DFT results

Crystal; Space group; Case; Theory; Remark; Result
Sc3Ru2NiSn3; -; (10-10)-oriented slab, ca. 13 Å thick, in the ordered crystal's own setting, outermost Sc sites occupied by Hf; DFT (LDA); -; calculated E_gap 0.00 eV
Si3C; P-3m1; neutral C antisite on the Si site (next to 3 C), supercell of 32 atoms; r2SCAN-L; -; mean density of states in a window of roughly ±0.4 eV centred on EF 0.158 states/eV per atom
Zr5AgSn3; P63/mcm; Au incorporated on the Ag sublattice, 1 of 4 replaced; r2SCAN+SOC; doubtful: it includes the strain energy of another functional's geometry; substitution energy -1.01 eV
Ca2LaY; P4mm; (110) slab, 10.5 Å thin film; DFT-HSE06; -; calculated E_gap 0.00 eV
ScCoPdZn; F-43m; Au substituting for Pd, 1 in 8; r2SCAN+rVV10; -; "mean density of states in a window of roughly ±0.4 eV centred on EF 0.573 states/eV per atom; spin polarization near EF -16.74 %; M_tot per cell 4.958 μ_B; maximum local spin moment 1.333 μ_B"
Hf3N2; R-3c; (10-11) surface, 6.8 Å film; DFT-r2SCAN; -; mean density of states in a window of roughly ±0.2 eV centred on EF 0.555 states/eV per atom
Ba2Pt2Al; R-3m; (11-20) surface, 6.5 Å film; DFT-r2SCAN; doubtful; mean density of states in a window of roughly ±0.2 eV centred on EF 0.614 states/eV per atom
HfTe4; P4/mcc; -; r2SCAN+SOC; -; heat of formation -0.57 eV/atom
La4N2Se3; C2/c; Sb substituting for Se (14-fold site), 1 in 12; HSE12; -; "calculated gap between the highest occupied and lowest unoccupied levels 0.978 eV; M_tot per cell 1 μ_B; maximum local spin moment 0.483 μ_B"
ordered PtSSe0.5Te0.5; P2/m; neutral S antisite on the Te site, 24-atom supercell, elemental reference states; mBEEF; doubtful: it includes the strain energy of another functional's geometry; ΔEf -0.12 eV
ZrSnPtSe4S2; Cm; -; DFT (LDA); doubtful: it includes the strain energy of another functional's geometry; heat of formation -0.73 eV/atom
SrCa2Cu9; C2/m; Ag incorporated on the Cu sublattice (site 2 of 3), 1 of 27 replaced; MS1; -; mean density of states in a window of roughly ±0.4 eV centred on EF 0.412 states/eV per atom
Y2RuNi; P4/mmm; La substituting for Y, 1 in 16; HSE12s; -; mean density of states in a window of roughly ±0.4 eV centred on EF 0.345 states/eV per atom
Ba2PdSe; R-3m; neutral Pd-on-Se antisite, 28-atom cell, from the pure elements; DFT-r2SCAN; -; ΔEf 3.83 eV
NaInAs; P-1; -; DFT-r2SCAN; -; bulk modulus B0 31 GPa
Bi7SbO4S8; I4mm; -; rev-vdW-DF2; -; "optical absorption threshold at 10 per micron 1.417 eV; reflectance at 589 nm 47.32 %; refractive index at a wavelength of 589 nm 4.364; extinction coefficient k at 589 nm 2.089; refractive index at a wavelength of 193 nm 0.994; extinction coefficient k at 193 nm 1.830"
YCuO3; Pnma; (100) surface, 9.3 Å film; HSE12; doubtful: it includes the strain energy of another functional's geometry; surface energy σ 1.05 J/m2
BaCuZn2; R3m; (11-20) slab, 8.6 Å thin film; DFT-r2SCAN; -; surface energy σ 0.76 J/m2
Zr3MoVRuSi3; Pm; -; DFT (LDA); -; calculated E_gap 0.00 eV
Np4SO3; Pm-3m; Br substituting for S, 1 in 4; OFR2; -; "M_tot per cell 53.99 μ_B; maximum local spin moment 3.617 μ_B"
SnTiO3; -; neutral Sn vacancy in a sheet, 30-atom cell; TM; doubtful; electron affinity (EA) 3.51 eV
ordered Cd0.75Hg0.25S0.5Se0.5; R3m; (11-20) slab, 10.5 Å thin film; DFT (LDA); -; electron affinity (EA) 4.82 eV
FeCoPd2; I4/mmm; (100) slab, 7.5 Å thin film; DFT-HSE06; doubtful: it includes the strain energy of another functional's geometry; surface energy σ 1.73 J/m2
NiCu2Al4; I4/mmm; -; AM05; -; mean density of states in a window of roughly ±0.4 eV centred on EF 0.247 states/eV per atom